Crystal & Space group & Case & Functional & Remark & Computed minimum direct band gap [eV] \\
\hline
Ag$_{2}$HfP$_{2}$ & P$\bar{3}$m1 & - & DFT (r2SCAN) & doubtful: the gap is so narrow that the bands may be crossed or inverted & 0.056 \\
YIn$_{2}$ScO$_{6}$ & P1 & on the lattice of La2YScO6 & M08-HX & - & 6.005 \\
CaBiSbF$_{8}$ & Cm & - & DFT (LDA) & - & 4.702 \\
Ga$_{2}$AlBN$_{4}$ & P3m1 & - & DFT (r2SCAN) & - & 3.348 \\